compound & space group & system & theory & result \\
\hline
Ga2Si2O7 & P21/c & vanadium-for-Ga substitution, defect formation energy minimized over growth conditions & r²SCAN with HSE06 band edges & formation energy with Fermi level in mid gap 0.17 eV \\
YMn4Al8 & I4/mmm & - & r²SCAN + spin-orbit coupling & orbital moments (spins along c, Mn) 0.021 μB; orbital moments (spins along a, Mn) 0.015 μB \\
ErHg3 & P63/mmc & - & r2SCAN meta-GGA & field gradient Vzz (Hg) 13.7 ×10²¹ V/m²; field gradient's asymmetry (Hg) 0.97; quadrupole coupling size (Hg) 128 MHz; highest NQR line (Hg) 73.3 MHz \\
monazite-type BiPO4 & - & Fe_Bi & r²SCAN with HSE06 band edges & transition level below conduction band (-1/-2) 0.18 eV \\